[Hartree-Fock] Y₆CoI₁₀ (space group P1̄), neutral antisite Y on the I sublattice (YI) (site 3 of 5), 34 atoms/cell: total spin magnetic moment of the cell = 0.000 μ_B, highest spin moment of any atom = 2.715 μ_B